DFT results

[HISS+SOC] SrMg2PtGa (space group I4mm, #107): density of states within about 0.2 eV of the Fermi level = 0.422 states/eV per atom
[DFT (LDA)] HfRhSi, slab cut parallel to the (100) plane, ~13 Å thick: density of states within about 0.2 eV of the Fermi level = 0.672 states/eV per atom
[DFT (LDA)] Sc4PtCu2Al(11-20) slab (space group R-3m, #166), 11.5 Å slab: work function = 3.36 eV
[DFT (r2SCAN)] Sc7AlN8 (space group P2/m, #10), neutral vacancy on the N sublattice (site 1 of 4), simulation box of 32 atoms: mean outward shift of the defect site's first shell of neighbours = 0.063 Å, largest shift of a host atom = 0.074 Å
[DFT (r2SCAN)] Mg2Zn3Se3Te2 (space group Cm, #8), neutral vacancy on the Zn sublattice (site 3 of 3), vs. pure elements, 30 atoms/cell: defect formation energy = 3.43 eV
[DFT (r2SCAN)] In3Al2AsSb4(100) slab (space group C2, #5), 19.8 Å slab: ionization energy = 4.89 eV
[DFT (PBEsol)] Hf6TiC5N2 (space group Cm, #8), neutral vacancy on the Hf sublattice (site 4 of 6), vs. pure elements, 42 atoms/cell: defect formation energy = 9.20 eV
[DFT (r2SCAN)] YGa3Al2 (space group P-3m1, #164), neutral vacancy on the Y sublattice, vs. pure elements, 36 atoms/cell (remark: doubtful): defect formation energy = 3.71 eV
[PBEsol+SOC] SmMnSi(100) slab (space group P4/nmm, #129), 3.9 Å slab: calculated band gap = 0.00 eV
[WC] LaRh2Si2(100) slab (space group I4/mmm, #139), 6.1 Å slab: work function = 4.06 eV
[DFT (PBEsol)] CoPdZn6 (space group P4/mmm, #123), neutral vacancy on the Co sublattice, vs. pure elements, 32 atoms/cell: defect formation energy = 0.25 eV
[DFT (PBEsol)] CrFe4Rh (space group F-43m), Ni substituting for Rh, 1 in 4 (remark: doubtful): density of states within about 0.4 eV of the Fermi level = 0.941 states/eV per atom, spin polarisation near the Fermi level = 3.44 %, net spin moment of the cell = 21.99 μB, largest spin moment on one atom = 2.135 μB
[r2SCAN+D3(BJ)] Ta2Ti3Nb4 (space group Fmmm, #69): density of states within about 0.4 eV of the Fermi level = 1.500 states/eV per atom
[hybrid DFT (HSE06)] Hf6CuTe2(10-10) slab (space group P-62m, #189), 6.5 Å slab: work function = 3.66 eV
[r2SCAN+D3(BJ)-ATM+SOC] Sc4RuIr3 (space group I4/mmm, #139), neutral vacancy on the Ru sublattice, vs. pure elements, 32 atoms/cell (remark: doubtful: it includes the strain energy of another functional's geometry): defect formation energy = 1.48 eV
[PET-OMat-S (machine-learned potential)] Ba3SrRh2H10 (space group Pmm2): shear modulus (Hill average) = 18.20 GPa, Young's modulus (Hill average) = 46.55 GPa, highest zone-centre vibration of the computed cell = 1745 cm⁻¹, energy of mixing from Sr2RhH5 and Ba2RhH5 in the I4mm structure = 7.227 meV/atom, Poisson's ratio (Hill average) = 0.279, longitudinal speed of sound in a polycrystal = 3.568 km/s